Calculated properties

## Cs3CeAc3Se8 (cesium cerium actinium selenide) [R-3m]
r2SCAN+rVV10 results
average QTAIM atomic volume of Cs: 39.9 Å³
average QTAIM atomic volume of Ce: 20.0 Å³
average QTAIM atomic volume of Ac: 26.5 Å³
average QTAIM atomic volume of Se: 42.3 Å³